- triclinic Ti2TaN2 (P-1): r2SCAN net moment 0.00 μB/atom
- AuNbSbTe4 (Pnma): r²SCAN+rVV10 density 7.72 g/cm³, energy above competing phases 32 meV/atom, cohesive energy 3.62 eV/atom, states at Fermi level 0.18 per eV per atom
- monoclinic HoGaBr6 (C2/c): r²SCAN+rVV10 (remark: 4f moments left out) net moment 0.00 μB/atom
- Mn2Hf3MoN3 (Cmme), double counting: following, bands: pbesol, kelvin: 600: PBEsol+DMFT at 600 K magnetic ions' share of the states at the poorer edge of the gap by DMFT, taken as 0 if there is no gap or a wide band sets it 0.00 %
- tetragonal HfNbSi2 (I4/mmm): r2SCAN density 8.01 g/cm³, energy above competing phases 268 meV/atom, cohesive energy 6.06 eV/atom, states at Fermi level 0.36 per eV per atom
- tetragonal ScCr2Zn (P4/nmm): r2SCAN largest atomic moment 2.96 μB, magnetisation 0.00 T, size of the spin polarisation at Fermi level 0.00 %
- Ti3CoC4 (Cmmm): r2SCAN density 5.43 g/cm³, energy above competing phases 282 meV/atom, cohesive energy 6.61 eV/atom, states at Fermi level 0.27 per eV per atom
- YAl3Se6 (R-3m): r²SCAN+rVV10 energy of formation -1.09 eV/atom
- orthorhombic ordered Hf0.5Zr0.5Se (Pmmn): r²SCAN+rVV10 density 8.96 g/cm³, energy above competing phases 280 meV/atom, cohesive energy 5.72 eV/atom, states at Fermi level 0.17 per eV per atom
- orthorhombic Pd3Te2 (Cmcm): r2SCAN energy of formation -0.34 eV/atom
- Sr4CaFe5O15 (P4/m): r2SCAN volume 11.1 Å³/atom
- cubic Co3IrO6 (Ia-3): r2SCAN volume 10.1 Å³/atom